Simulation summary

Task: estimate the r²SCAN result for Sc8RuIr2 (C2/m).
Answer: plasma frequency 2.10 eV, rms Fermi velocity 1.82 ×10⁵ m/s, resistivity times mean free path 22.7 ×10⁻¹⁶ Ω m², lowest plasma frequency 1.59 eV, highest plasma frequency 2.34 eV and resistivity times mean free path along best axis 17.7 ×10⁻¹⁶ Ω m²